Task: estimate the r²SCAN+rVV10 result for C2/m Al2O3(100) on C2/c CaAl4O7(100).
Answer: interfacial work of separation 0.826 J/m^2, shortest film–substrate distance 1.89 Å and interfacial dipole shift 0.970 eV